trigonal K2LiCoCl6 (space group No. 164) | r²SCAN+U+rVV10 | nearest neighbours (Co–Cl) 2.27 Å | nearest neighbours (Li–Cl) 2.46 Å | nearest neighbours (K–Cl) 3.28 Å